compound  space group  case  functional  result  measured
SiGe  P-3m1  -  PET-OMat-S (machine-learned potential)  lowest optical-branch frequency at the BZ center (negative for an imaginary mode) 56.29 cm-1  -
Zr3BiN  Cmcm  -  PET-OMat-S (machine-learned potential)  lowest optical-branch frequency at the BZ center (negative for an imaginary mode) 62.51 cm-1  -
ZnMgO2  P3m1  under biaxial strain of +2% in the (0001) plane, other dimensions fixed  PBE  lowest optical-branch frequency at the BZ center (negative for an imaginary mode) 133.8 cm-1; average high-frequency dielectric constant 3.847  -
Zn2MgO3  P3m1  at 16 gigapascals  PBEsol  lowest optical-branch frequency at the BZ center (negative for an imaginary mode) 57.99 cm-1; average high-frequency dielectric constant 4.130; polarization-averaged long-wavelength refractive index 2.032  -
rutile TiO2  -  under biaxial strain of +2.4% in the (100) plane, other dimensions fixed  PBEsol  lowest optical-branch frequency at the BZ center (negative for an imaginary mode) -163.0 cm-1; average high-frequency dielectric constant 8.122; polarization-averaged long-wavelength refractive index 2.850  unstrained TiO2 (rutile, P42/mnm): electronic permittivity = 7 (single crystal, direction not clearly stated), refractive index = 2.584 (at 618 nm)
Re  P6_3/mmc  -  PET-MAD-S 1.6 (machine-learned potential)  lowest optical-branch frequency at the BZ center (negative for an imaginary mode) 82.08 cm-1  -
ZrSi5N8  Pm  -  PET-MAD-S 1.6 (machine-learned potential)  lowest optical-branch frequency at the BZ center (negative for an imaginary mode) 74.18 cm-1  -
MoTi2N3  P-3m1  -  SevenNet-0 (machine-learned potential)  lowest optical-branch frequency at the BZ center (negative for an imaginary mode) 96.89 cm-1  -